Simulation summary

We ran r2SCAN ΔSCF on r2SCAN+rVV10 geometries on a surface Ru atom (bonded to 9 Ru, and to O of the adsorbate; level with the adsorbate-free surface's top heavy atom) beside intact adsorbed tBuCOOH on pristine ruthenium (0001) substrate (adsorbate coverage of 0.99 per nm²) (remark: its lab check passed, but had no case like this) and found that its Ru 3d5/2 BE (vs. EF, one-point calibration to experiment) is 279.87 eV, its Ru 3d5/2 core-level shift with respect to the substrate line is -0.12 eV, its Ru 3d5/2 initial-state shift vs. the substrate line is -0.07 eV and its final-state contribution to the Ru 3d5/2 core-level shift relative to the substrate peak is -0.05 eV.